Calculated properties

Formula, Space group, Case, Functional, Remark, Result
adsorbate-free Ru(0001), -, "band of the antisymmetric deformation of CH3 bonded to Ga (4 modes per cell) at the reacting site after the step GaMe3 → GaMe2* + Me*, A_cell = 1.0 nm²", r²SCAN+rVV10, such values missed their lab check in r2SCAN+rVV10; the product may have lower forms, intensity-weighted centroid of the harmonic frequencies 1420 1/cm; vibrational wavenumber in the harmonic approximation with hydrogen exchanged for deuterium 1029 1/cm
C, "Fd3̄m, cubic", "O_C–Sn_C, charge -1, C1 symmetry, local vibrational mode: the only one, mainly a stretch of C-O", HSE06 at r²SCAN's lattice, -, ω_harm 1535 1/cm
α-cristobalite SiO₂(101) surface with 4.9 single silanol groups per nm², -, "band of the Hf-Cl stretch of Cl bonded to Hf (mixed with the Hf-O stretch of OH bonded to Hf and Sn; one mode per cell) at the reacting site after the step Sn-O-H* + HfCl4 → Sn-O-HfCl3* + HCl (earlier: SnCl4 binds at O-H and loses Cl as HCl, then H2O replaces the grafted group's Cl with OH, releasing HCl (three times)), A_cell = 1.6 nm²", r²SCAN+rVV10, "such values missed their lab check in r2SCAN+rVV10; the product may have lower forms; less sure, as it couples to atoms that were held", harmonic vibrational wavenumber ν̃ 393 1/cm; vibrational wavenumber in the harmonic approximation with hydrogen exchanged for deuterium 391 1/cm
4H-SiC, "P6₃mc, hexagonal", "Be_Si–Fᵢ, 4H polytype, charge -1, C1 symmetry, local vibrational mode: the 2nd highest of 5", HSE06 at r²SCAN's lattice, may lie within the host's longitudinal optical band, ω_harm 983 1/cm